Calculated properties

| Compound | System | Functional | Remark | Result |
|---|---|---|---|---|
| W(110) (clean surface) | reaction [C8H17S]* + HfCl4 → Cl* + [C8H17S]HfCl3* at a full inhibitor layer of 1-octanethiol (bound by OctSH → C8H17S* + ½ H2; 6.1 per nm²), less one molecule per cell,, 1.48 nm² supercell, gas pressure 10 Pa | transition-state theory on rev-vdW-DF2//r²SCAN+rVV10 | not checked against measurements; from a constrained structure, not a true saddle; the product can fall back, so it assumes a further step that takes 1 s; the top may be a constrained point on the way into the layer; with estimated vibrations | log10 of the net rate per site in s⁻¹, ignoring competing reactions (150 °C) -17.5; log10 of the net rate per site in s⁻¹, ignoring competing reactions (250 °C) -16.5; log10 of the net rate per site in s⁻¹, ignoring competing reactions (350 °C) -16.1 |
| wurtzite CoO(0001) with 5.7 bridging OH per nm² (a model of native cobalt oxide) | reaction C2H5O* + H2 → EtOH + H* at a full inhibitor layer of ethanol (bound by EtOH + OH* → C2H5O* + H2O; 5.7 per nm²), 1.40 nm² supercell, gas pressure 10 Pa | transition-state theory on optB88-vdW//r²SCAN+rVV10 | r2SCAN+rVV10 missed its lab check on layers' densities and losses; includes a rearrangement of the surface; the loss may only thin the layer; the reference surface relaxed to a lower form; this method nearly closes the oxide's gap | log10 of the net rate per site in s⁻¹, ignoring competing reactions (150 °C) -4.8; log10 of the net rate per site in s⁻¹, ignoring competing reactions (250 °C) -2.7; log10 of the net rate per site in s⁻¹, ignoring competing reactions (350 °C) -1.7; log10 of the net rate per site in s⁻¹, ignoring competing reactions (450 °C) -1.0 |
| hydroxylated monoclinic ZrO2(-111), with 4.5 bridging OH per nm², carrying the product of Ru(chd)(CO)3 → Ru(chd)(CO)2* + CO | reaction Ru(chd)(CO)2* + H2 → Ru(chd)(CO)(H2)* + CO, 1.33 nm² supercell, gas pressure 10 Pa | transition-state theory on optB88-vdW//r²SCAN+rVV10 | not checked against measurements | log10 of the net rate per site in s⁻¹, ignoring competing reactions (150 °C) -11.3; log10 of the net rate per site in s⁻¹, ignoring competing reactions (250 °C) -8.3; log10 of the net rate per site in s⁻¹, ignoring competing reactions (350 °C) -6.3; log10 of the net rate per site in s⁻¹, ignoring competing reactions (450 °C) -4.8 |
| chlorinated monoclinic HfO2(-111) slab with a terminal Cl density of 2.3 nm⁻² and a bridging Cl density of 6.9 nm⁻² | reaction Cl* + Hf(OtBu)4 → OtBu* + HfCl(OtBu)3 (Hf(OtBu)4 = tetrakis(tert-butoxo)hafnium), 1.31 nm² supercell, gas pressure 10 Pa | transition-state theory on rev-vdW-DF2//r²SCAN+rVV10 | this method missed its lab check on sticking probabilities; a higher saddle may lie on the way; crowded by its periodic images; includes the strain of a crowded layer | log10 of the net rate per site in s⁻¹, ignoring competing reactions (150 °C) -24.0; log10 of the net rate per site in s⁻¹, ignoring competing reactions (250 °C) -20.7; log10 of the net rate per site in s⁻¹, ignoring competing reactions (350 °C) -18.4; log10 of the net rate per site in s⁻¹, ignoring competing reactions (450 °C) -16.8 |
| clean (100) surface of TiN | reaction [C4H7O2]* + Ru(tmm)(CO)3 → [C4H7O2]Ru(tmm)(CO)2* + CO (Ru(tmm)(CO)3 = tricarbonyl(trimethylenemethane)ruthenium) at a full inhibitor layer of butanoic acid (bound by nPrCOOH → C4H7O2* + ½ H2; 5.6 per nm²), less one molecule per cell,, 1.78 nm² supercell, gas pressure 10 Pa | transition-state theory on optB88-vdW//r²SCAN+rVV10 | not checked against measurements; from a constrained structure, not a true saddle; its electronic state is in doubt; the final products' energy is unknown; with estimated vibrations | log10 of the net rate per site in s⁻¹, ignoring competing reactions (150 °C) -50.7; log10 of the net rate per site in s⁻¹, ignoring competing reactions (250 °C) -41.4; log10 of the net rate per site in s⁻¹, ignoring competing reactions (350 °C) -35.1 |
| a-SiO2 (4.1 OH/nm²) | reaction O-H* + CoCp(CO)2 → O-Co(CO)2* + CpH (CoCp(CO)2 = dicarbonyl(cyclopentadienyl)cobalt) at a full inhibitor layer of bis(dimethylamino)dimethylsilane (bound by SiMe2(NMe2)2 + H* → SiC4H12N* + C2H7N; 2.1 per nm²), 1.45 nm² supercell, gas pressure 10 Pa | transition-state theory on HSE06-D3(BJ)//r²SCAN+rVV10 | not checked against measurements; one patch of a glass that a learned potential made; the slab has a lower form; with estimated vibrations | log10 of the net rate per site in s⁻¹, ignoring competing reactions (150 °C) -22.1; log10 of the net rate per site in s⁻¹, ignoring competing reactions (250 °C) -18.0; log10 of the net rate per site in s⁻¹, ignoring competing reactions (350 °C) -15.1 |
| Mo(110) (clean surface) | reaction MoO2Cl2 → MoO2Cl* + Cl* at a full inhibitor layer of (dimethylamino)dimethyl(octyl)silane (bound by SiMe2(nOct)(NMe2) → SiC12H28N* + ½ H2; 2.6 per nm²), 1.54 nm² supercell, gas pressure 10 Pa | transition-state theory on r²SCAN+rVV10 | not checked against measurements; from a constrained structure, not a true saddle; other bonds change too; the adsorbed precursor is ionized, so this holds only at about one per cell; the inhibitors move aside, over an unknown barrier; the top may be a constrained point on the way into the layer; with estimated vibrations | log10 of the net rate per site in s⁻¹, ignoring competing reactions (250 °C) -3.2; log10 of the net rate per site in s⁻¹, ignoring competing reactions (400 °C) -2.5; log10 of the net rate per site in s⁻¹, ignoring competing reactions (550 °C) -2.1 |
| bare Cu(111) | reaction CoCp(CO)2 → Co(C5H5)(CO)* + CO* (CoCp(CO)2 = dicarbonyl(cyclopentadienyl)cobalt), 0.88 nm² cell, gas at 10 Pa | transition-state theory on optB88-vdW//r²SCAN+rVV10 | r2SCAN+rVV10 missed its lab check on sticking probabilities; a structure isn't fully relaxed; the product can fall back, so it assumes a further step that takes 1 s | log10 of the net rate per site in s⁻¹, ignoring competing reactions (150 °C) -0.7; log10 of the net rate per site in s⁻¹, ignoring competing reactions (250 °C) -3.1; log10 of the net rate per site in s⁻¹, ignoring competing reactions (350 °C) -4.7; log10 of the net rate per site in s⁻¹, ignoring competing reactions (450 °C) -5.8 |
| amorphous WO3 with 4.1 OH per nm² (a model of tungsten's native oxide) | reaction O-H* + MoCl5 → O-MoCl4* + HCl at a full inhibitor layer of trimethoxy(propyl)silane (bound by Si(nPr)(OMe)3 + H* → SiC5H13O2* + CH4O; 2.0 per nm²), less one molecule per cell,, 1.46 nm² cell, gas at 10 Pa | transition-state theory on HSE06-D3(BJ)//r²SCAN+rVV10 | not checked against measurements; from a constrained structure, not a true saddle; its electronic state is in doubt; one patch of a glass that a learned potential made; with estimated vibrations | log10 of the net rate per site in s⁻¹, ignoring competing reactions (250 °C) -0.2; log10 of the net rate per site in s⁻¹, ignoring competing reactions (400 °C) -0.2; log10 of the net rate per site in s⁻¹, ignoring competing reactions (550 °C) -0.2 |
| bare Co(0001) | reaction Co(CO)3(NO) → Co(CO)3* + NO*, 0.84 nm² cell, gas at 10 Pa | transition-state theory on rev-vdW-DF2//r²SCAN+rVV10 | this method missed its lab check on sticking probabilities; the product can fall back, so it assumes a further step that takes 1 s; with estimated vibrations | log10 of the net rate per site in s⁻¹, ignoring competing reactions (150 °C) -0.8; log10 of the net rate per site in s⁻¹, ignoring competing reactions (250 °C) -0.6; log10 of the net rate per site in s⁻¹, ignoring competing reactions (350 °C) -0.4; log10 of the net rate per site in s⁻¹, ignoring competing reactions (450 °C) -0.3 |
| disordered RuO2 layer on Ru(0001), with 3.8 OH per nm² (a model of ruthenium's native oxide) | reaction RuCpEt(CO)2 → C9H9O2Ru* + H* (by C-H scission; RuCpEt(CO)2 = dicarbonyl(cyclopentadienyl)(ethyl)ruthenium), 1.57 nm² supercell, gas pressure 10 Pa | transition-state theory on optB88-vdW//r²SCAN+rVV10 | r2SCAN+rVV10 missed its lab check on sticking probabilities; its electronic state is in doubt; one patch of a glass that a learned potential made; the product can fall back, so it assumes a further step that takes 1 s | log10 of the net rate per site in s⁻¹, ignoring competing reactions (150 °C) 3.7; log10 of the net rate per site in s⁻¹, ignoring competing reactions (250 °C) 0.4; log10 of the net rate per site in s⁻¹, ignoring competing reactions (350 °C) -2.0; log10 of the net rate per site in s⁻¹, ignoring competing reactions (450 °C) -3.8 |
| 4H-SiC(0001), with one H on each top Si atom | reaction Si-H* + HfCp(NMe2)3 → Si-Hf(C5H5)(NMe2)2* + HNMe2 (HfCp(NMe2)3 = (cyclopentadienyl)tris(dimethylamido)hafnium), 0.98 nm² cell, gas at 10 Pa | transition-state theory on rev-vdW-DF2//r²SCAN+rVV10 | this method missed its lab check on sticking probabilities; from a constrained structure, not a true saddle; on the hexagonally stacked one of this polytype's two terraces; with estimated vibrations | log10 of the net rate per site in s⁻¹, ignoring competing reactions (150 °C) -19.7; log10 of the net rate per site in s⁻¹, ignoring competing reactions (250 °C) -16.7; log10 of the net rate per site in s⁻¹, ignoring competing reactions (350 °C) -14.7; log10 of the net rate per site in s⁻¹, ignoring competing reactions (450 °C) -13.2 |